Formula & Theory & Absolute local spin moment on Cr including SOC [Bohr magnetons] \\
\hline
vacancy-ordered double perovskite Cs$_2$CrI$_6$ & r²SCAN+U+rVV10 & 3.18 \\